Computed values

Q: What does r2SCAN+rVV10 give for Ba5La3Se8 (space group R-3m)?
A: The Drude plasma energy ħΩ_p is 3.45 eV, the r.m.s. Fermi speed is 6.46 ×10⁵ m/s, the resistivity–mean free path product (ρλ) is 27.4 ×10⁻¹⁶ Ω m², the ħω_p,min is 3.45 eV, the maximum plasma frequency is 3.46 eV and the ρλ product along the best axis is 27.2 ×10⁻¹⁶ Ω m².

Task: estimate the r²SCAN result for LaSb5O12 (space group R-3m).
Answer: n(La 5d) per atom summed over filled states 1.0, La 5d-band center vs. VBM (occupied states) -2.49 eV, n(La 4f) per atom summed over filled states 0.2, La 4f-band center vs. VBM (occupied states) -1.60 eV, n(Sb 5s) per atom summed over filled states 1.0 and Sb 5s-band center vs. VBM (occupied states) -6.39 eV

Q: What does r2SCAN+U give for CuZrTiO5 (space group P212121)?
A: The electric field gradient (EFG) Vzz at copper nuclei is -11.6 ×10²¹ V/m², the EFG asymmetry (Cu) is 0.19, the magnitude of CQ(Cu) is 61.8 MHz, the highest Cu NQR frequency is 31.1 MHz, the electric field gradient (EFG) Vzz at zirconium nuclei is 5.73 ×10²¹ V/m² and the EFG asymmetry (Zr) is 0.32.

Task: estimate the r2SCAN+U result for Sr2MnF6 (space group P42/mnm).
Answer: ⟨q_Bader⟩(Sr) 1.72 e, ⟨q_Bader⟩(Mn) 1.66 e and ⟨q_Bader⟩(F) -0.85 e

Task: estimate the r2SCAN+U result for KCeP4O12 (space group P21).
Answer: G-modulus 33.3 GPa, Young's modulus (Y) 80.3 GPa, Poisson's coefficient ν 0.21, D_calc 3.26 g/cc, inverse volume compressibility 44.6 GPa and universal anisotropy factor AU 0.40

Q: What does r²SCAN give for Sc2InN (space group P63/mmc)?
A: The lightness in the CIE L*a*b* color space is 76, the CIELAB a* is -1, the CIELAB b* is 8 and the C* is 8.

Q: What does r²SCAN give for GeNb4Se8 (space group P63/mmc)?
A: The imaginary part of the dielectric constant due to interband transitions at 3 eV is 12 and the imaginary part of the dielectric constant due to interband transitions at 5 eV is 11.

Q: What does r2SCAN+rVV10 give for Na2TlNp3Te6 (space group C2/m)?
A: The effective mass of holes in the b direction is 0.32 m_e and the c-axis hole effective mass is 0.44 m_e.

Task: estimate the r2SCAN+U+rVV10 result for Rb6Mn2CrCl12 (space group I4/mmm).
Answer: g(EF) 0.036 per eV per atom

Task: estimate the r²SCAN result for Ni5Pt2Sb (space group Fmmm).
Answer: magnetization 0.30 T and spin polarisation P(EF) -62 %

Task: estimate the r²SCAN result for Ag6AuF12 (space group P-1).
Answer: volume 15.2 Å³ per atom

Task: estimate the r2SCAN with spin–orbit coupling result for Fe(IO3)3 (space group P63).
Answer: magnetic anisotropy constant K -0.12 MJ/m³ and E_MAE -0.15 meV per magnetic atom

Task: estimate the r2SCAN+rVV10 result for Ca2YSe3 (space group P-3m1).
Answer: second-order elastic constant C11 117 GPa, second-order elastic constant C12 30.9 GPa, second-order elastic constant C13 43.1 GPa, second-order elastic constant C33 106 GPa, second-order elastic constant C44 54.9 GPa and second-order elastic constant C14 18.4 GPa

Task: estimate the r2SCAN+rVV10 result for SrLa2MgN (space group P4/mmm).
Answer: volume-normalized absorption cross section of a small nanosphere in water (400–700 nm) 28 μm²/μm³ and volume-normalized absorption cross section of a small nanosphere in water (700–1350 nm) 9.8 μm²/μm³

Q: What does r²SCAN give for Ti6FeCo5 (space group Cmmm)?
A: The g(EF) is 0.55 per eV per atom.

Q: What does r²SCAN give for TaAuZn2 (space group P4/mmm)?
A: The average Bader volume per Ta atom is 17.1 Å³, the average Bader volume per Au atom is 19.1 Å³ and the average Bader volume per Zn atom is 13.3 Å³.